Simulation summary

transition-state theory on optB88-vdW//r²SCAN+rVV10 predicts that tricarbonyl(trimethylenemethane)ruthenium adsorbed on clean, unfunctionalized surface of amorphous HfO2 (1.19 nm² of surface per supercell) (remark: not checked against measurements; one patch of a glass that a learned potential made; the adsorbed molecule has a nearly broken bond) has a Arrhenius activation energy of molecular desorption (250 °C) of 1.05 eV, a log10 of the rate constant of molecular desorption in s⁻¹ (150 °C) of 6.0, a log10 of the rate constant of molecular desorption in s⁻¹ (250 °C) of 8.4, a log10 of the rate constant of molecular desorption in s⁻¹ (350 °C) of 10.0 and a log10 of the rate constant of molecular desorption in s⁻¹ (450 °C) of 11.2.